Mg3CdAsSe2I (P1, triclinic) by HSE06 => energy of mixing ΔE_mix (reference states: Cd4AsSe2I and Mg4AsSe2I, both in space group I-4) -4.369 meV per atom